Computed values

Calculations on TiFeCoAl (F-43m) with DFT (PBEsol) yield a formation energy of -0.62 eV atom⁻¹. Calculations on Ca2ZrTaO6 (Fm-3m) with r2SCAN meta-GGA yield a formation energy of -3.20 eV atom⁻¹.